Q: What does r²SCAN give for Bi substituting for Sb in SrBeSbH (No. 156) (substituted fraction x = 1/9)?
A: The unit-cell parameter a is 4.247 angstrom, the lattice parameter c is 4.938 angstrom, the average of the 3 shortest interatomic distances from the doping site is 2.580 angstrom and the per-atom volume change ΔV/V_0 is 0.594 %.